First-principles data

Hf0.5Zr0.5O2 with the monoclinic P21/c structure and 12.5% cationic substitution by Ti, lattice-matched to the polar phase's (001) plane under 0% biaxial strain, own minimum-energy orientation, cation disorder from a single Hf14Zr14Ti4O64 SQS / PBEsol (remark: not checked against measurements) / film energy relative to the polar orthorhombic phase (Pca2_1) film -55.1 meV per formula unit
antipolar Pbca phase of ZrO2 with Ga substituted on 12.5% of the cation sites and 3.12% of the O sites vacant for charge compensation, lattice-matched to the polar phase's (001) plane under 0% biaxial strain, own minimum-energy orientation, cation disorder from a single Zr28Ga4O62 SQS / HSE06 on r²SCAN+rVV10 geometries (remark: not checked against measurements; the polar phase is strongly distorted) / film energy relative to the polar orthorhombic phase (Pca2_1) film 44.8 meV per formula unit